Simulation summary

La<sub>3</sub>Pd<sub>2</sub>Ag (space group R-3c), neutral silver on the palladium site (Ag<sub>Pd</sub>), 24-atom cell, from the pure elements by r2SCAN+D3(BJ)-ATM → defect formation energy 1.33 eV
SrMn<sub>2</sub>F<sub>6</sub> (space group C2/m) by r2SCAN+rVV10 (remark: not the ground state) → calculated widest gap near the Fermi level 2.499 eV, calculated gap between filled and empty levels 2.499 eV
NaP<sub>2</sub>SbS<sub>6</sub> (space group P2<sub>1</sub>), arsenic incorporated on the phosphorus sublattice (As<sub>P</sub>) (site 1 of 2), 1 in 8 by DD-RSH-CAM → calculated widest gap near the Fermi level 3.619 eV, calculated gap between filled and empty levels 3.619 eV
Cu5Al4 (space group I4/mmm), (110) surface, 11.1 Å film by HISS → density of states within about 0.2 eV of the Fermi level 0.304 states/eV per atom
Ru<sub>2</sub>RhNi<sub>2</sub>Al<sub>5</sub> (space group P4mm) by PBEsol → elastic constant C33 341.1 GPa, elastic constant C44 118.8 GPa, Poisson's ratio (Hill average) 0.268, longitudinal speed of sound in a polycrystal 6.817 km/s, transverse speed of sound in a polycrystal 3.835 km/s, elastic Debye temperature 545.5 K
cubic Hf<sub>3</sub>N<sub>4</sub> (space group I-43d), neutral nitrogen monovacancy (V<sub>N</sub>), 28-atom cell by r²SCAN → mean outward shift of the defect site's first shell of neighbours 0.003 Å, largest shift of a host atom 0.109 Å
K<sub>2</sub>PdS<sub>2</sub> (space group Cmc2<sub>1</sub>) by PBEsol → shear modulus (Hill average) 14.42 GPa, Young's modulus (Hill average) 38.18 GPa, Poisson's ratio (Hill average) 0.324, longitudinal speed of sound in a polycrystal 4.036 km/s, transverse speed of sound in a polycrystal 2.059 km/s
Ag2AlBO4 (space group I-4), (100) surface, 4.8 Å film by r2SCAN+rVV10 → ionization potential 5.29 eV